DFT results

wurtzite GaN (P63mc), Ge_Ga-Ca_Ga, charge +1, spin 1/2, about C1 symmetry, nucleus: Ca with 4 N at 2.19 to 2.27 Å, part of the defect, 2.25 Å from the atom with the most spin by DD-PBE0 on HSE06 geometries (remark: the isotropic part lacks core polarization) -> isotropic ⁴³Ca hyperfine coupling a -9.39 MHz, axial ⁴³Ca hyperfine coupling b (A∥ = a + 2b) -6.98 MHz
baddeleyite (ZrO2), N_O-Ca_Zr, charge +2, spin 1/2, on the O site with 3 Zr at a mean 2.09 Å, about C1 symmetry, nucleus: Ca with 6 O at 2.17 to 2.37 Å and 1 N at 2.94 Å, part of the defect, 2.94 Å from the atom with the most spin by hybrid DFT (HSE06) (remark: the isotropic part lacks core polarization) -> isotropic ⁴³Ca hyperfine coupling a 0.49 MHz, axial ⁴³Ca hyperfine coupling b (A∥ = a + 2b) -0.17 MHz